With r²SCAN+rVV10, we obtain for Mg3W2Mo2N8H2 (space group No. 164) a shear modulus of 136 GPa and a Young's modulus of 322 GPa.

With r2SCAN meta-GGA, we obtain for the (001) surface of RbHf2S4 (space group P21/m) a work function of 0.93 eV.

Calculations on the (20-21) surface plane of La3Mg3Ni2Rh (space group No. 189) (non-spin-polarized) with r2SCAN meta-GGA yield a surface energy of 0.97 J/m2.

Calculations on LiCuAl (space group No. 156) with r2SCAN meta-GGA yield a shear modulus of 58.4 GPa and a Young's modulus of 141 GPa.